We ran r2SCAN+rVV10 on a C atom (in C3H7Cl2Si; bonded to 2 H, C and Si) of the adsorbed product of the step O-H* + Si(nPr)Cl3 → O-Si(nPr)Cl2* + HCl on amorphous SiO2 with 4.1 OH per nm² (coverage 0.69 per nm²) (remark: one small patch, and a learned potential made the glass; the surface is metastable, as it has a lower form; the product may have lower forms) and found that its carbon–hydrogen bond length is 1.10 Å, its r(C-C) is 1.54 Å, its carbon–silicon bond length is 1.84 Å and its height above the topmost non-hydrogen atom of the adsorbate-free surface is 1.0 Å.